Computed values

Formula; Case; Functional; Remark; Result
CH3C(CH)O* → CH3CCH* + O* on Ir(100); -; optB88-vdW//rev-vdW-DF2; not checked against measurements; energy change of the surface reaction, each species adsorbed on its own -0.35 eV
bare α-Al2O3(0001); ligand transfer O* + SO2Cl2 → O-SO2Cl* + Cl*, which hands Cl to a top Al atom (originally bonded to 3 O), 1.37 nm² cell; ωB97M-V//r2SCAN+rVV10; "not checked against measurements; includes a rearrangement of the surface"; reaction energy from the separated reactants to the product -2.79 eV
otherwise unpassivated InN(10-10) surface; "reaction In(CH3)3(g) + NH2* → NH(In(CH3)2)* + CH4(g) (exchange with a surface group; the two bonds swap partners) at a surface In atom, H on an adjacent N, 1.61 nm² surface cell"; RPBE//r2SCAN+rVV10; "not checked against measurements; other bonds change too; the surface rearranged as it relaxed"; "reaction energy from separated reactants to separated products -0.89 eV; reaction energy to the adsorbed product state, referenced to the separated reactants, before desorption -0.79 eV; E_des (product) -0.10 eV"
reaction W(cyclo[CCHCHCHCHCH])* → W* + cyclo[CCHCHCHCHCH]* on Si-terminated tetragonal WSi2(112) precovered with 14.5 Si per nm²; slab area 1.24 × 10⁻¹⁴ cm² per cell; RPBE//rev-vdW-DF2; "this method puts whole depositions too far uphill; the surface itself rearranges; the layer rearranges into a higher form than its reference, and a lower one may exist; an adsorbed state may be short-lived; the layer rearranges into a lower form than its reference; the search may have missed a lower arrangement of the layer"; energy change of the surface reaction, each species adsorbed on its own -0.63 eV